hardystonite (ZnCa$_{2}$Si$_{2}$O$_{7}$) was studied in r2SCAN, where its modulus of rigidity equals 40 GPa and its Young's modulus of elasticity equals 105 GPa.